At the r²SCAN+rVV10 level, Mn2Se3S [#164] shows a number of electrons in occupied 3d states per Mn atom of 5.3, an occupied Mn 3d band center relative to the Fermi level of -3.70 eV, a number of electrons in occupied 4p states per Se atom of 4.5, an occupied Se 4p band center relative to the Fermi level of -3.23 eV, a number of electrons in occupied 3p states per S atom of 4.6 and an occupied S 3p band center relative to the Fermi level of -3.56 eV.
At the r2SCAN level, Ba2CuZnO2Se2 [P3m1] shows a mean Bader atomic volume of barium of 26.1 Å^3, a mean Bader atomic volume of copper of 14.9 Å^3, a mean Bader atomic volume of zinc of 14.5 Å^3, a mean Bader atomic volume of oxygen of 16.9 Å^3 and a mean Bader atomic volume of selenium of 32.7 Å^3.
According to r2SCAN, Cu2CdF8 [#97] has a heat of formation of -1.80 eV per atom.
According to r2SCAN, BaNpNbO6 [#163] has a heat of formation of -3.18 eV per atom.
According to r²SCAN+rVV10, CdSn2F6 [#2] has a mean Bader atomic volume of cadmium of 13.4 Å^3, a mean Bader atomic volume of tin of 23.6 Å^3 and a mean Bader atomic volume of fluorine of 13.5 Å^3.
At the r²SCAN+U+rVV10 level, Co5MnO12 [C2/m] shows a V/N of 10.0 A^3/atom.
According to r2SCAN, AgNbSe2 [#194] has a G-modulus of 26.2 GPa, a Young's modulus E of 70.8 GPa, a Poisson's ratio ν of 0.35, a mass density of 6.83 g/cm3, a bulk modulus of 74.6 GPa and a universal anisotropy index A^U of 7.9.
According to r2SCAN, NiPt [#59] has an average partial charge on nickel by Bader partitioning of 0.35 e and an average partial charge on platinum by Bader partitioning of -0.35 e.